Ru (space group P6₃/mmc), fully relaxed (112̄0)[0001] shear deformation
functional: DFT (r2SCAN)
minimum acoustic wave modulus ρv_min² (7% shear strain): 149.7 GPa
minimum acoustic wave modulus ρv_min² (10.5% shear strain): 89.4 GPa

4H-SiC, Al substituting for C, at the h site of C, total magnetic moment 2 μ_B for q = +1 and 1 μ_B for q = 0
functional: DFT (r2SCAN)
remark: the same atoms are lower as another defect; the spin is unsure; such values missed their lab check
0 K emission peak width (FWHM) for capture of a CBM electron by the +1 charge state: 0.37 eV
photoluminescence linewidth at 0 K for recombination of a valence-band hole with the defect in charge state 0: 0.37 eV

Mo(η3-C3H5)Cp(CO)2/purge/H₂O/purge sequence for thermal ALD of Mo on Mo(111), doses: 10 Pa for 2 s then 100 Pa for 10 s, with 5 s purges
functional: a mean-field microkinetic model on optB88-vdW//rev-vdW-DF2 (worse than guessing on published processes)
remark: this model missed its lab check; the precursor already loosens a ligand as it lands; the model has no sink for the precursor's carbon, so any that stays limits growth; saturation is unsure, as dense layers rebuild the surface; self-limited growth, with solid MoO2 favoured
net Mo deposition per ALD cycle at 200 °C: 1.5 atoms/nm²
net Mo deposition per ALD cycle at 300 °C: 3.1 atoms/nm²

Si–O bond cleavage in Si(OSiH₃)F₂-OSiH₃ (a cluster model of SiO₂) by H₃PO₄ together with H₃O⁺ in aqueous solution, 3 extra explicit H2O, [preassociated etchant] = 1 M, associative mechanism
functional: ωB97M-V/C-PCM//B3LYP-D4
remark: this method missed its lab check
ΔG of the reactant complex vs. separated reactants (25 °C): 46.4 kJ mol⁻¹
Gibbs energy of activation Δ‡G for TS1 measured from the isolated reactants (formation of the Si-O bond, 25 °C): 93.0 kJ mol⁻¹
ΔG of the second intermediate vs. separated reactants (adduct, 25 °C): 63.5 kJ mol⁻¹
Gibbs free energy of the third intermediate (adduct) relative to the separated reactants at 25 °C: 82.0 kJ mol⁻¹
ΔG(TS3, Si–O cleavage) vs. separated reactants at 25 °C: 82.4 kJ mol⁻¹

the reaction Sc(acac)3* → Sc(CH3C(O)CHC(CH2)O)(acac)2* + H* on Al/Sc-terminated Al3Sc(111) precovered with 15.3 Al per nm², 2.03 nm² cell, acac: acetylacetonate
functional: RPBE//rev-vdW-DF2
remark: the surface itself rearranges; the layer rearranges into a higher form than its reference, and a lower one may exist
TS energy vs. gas-phase reactant: 1.92 eV

α-cristobalite SiO₂(101) surface with 4.9 single silanols/nm², etch step (*O)3SiF + HF(g) → (*O)2SiF2 + *OH (HF breaking the Si-O back bond; biaxially strained by +4%), simulation cell of 1.76 nm²
functional: r2SCAN+rVV10
calculated initial thin-slab band gap including surface states: 6.48 eV
calculated band gap of the thin slab at the transition state, including surface states: 6.41 eV
calculated bandgap of the thin slab with surface states in the adsorbed-product configuration: 6.41 eV

Fe cluster with 4 atoms on Rh(111), lowest-energy structure found, unreacted with the surface
functional: RPBE
remark: the same calculation in r2SCAN+rVV10 missed its lab check
energy gain per atom on clustering of isolated adatoms (positive if clustering is favorable): 0.21 eV
single-atom removal energy, referenced to an isolated adatom on the surface: 0.33 eV
E/atom above the bulk metal: 0.49 eV
E_bind per atom, free-atom reference (positive = stable): 3.78 eV
fragmentation energy into adsorbed clusters of 2 and 2 atoms: 0.57 eV

adsorbed Ni monomer on Ti(0001) stretched biaxially by 3%
functional: r2SCAN+rVV10
remark: not checked against measurements; the adatom is metastable, as it's lower once it enters or rearranges the surface
hopping diffusion barrier E_hop along the lowest-barrier direction: 0.131 eV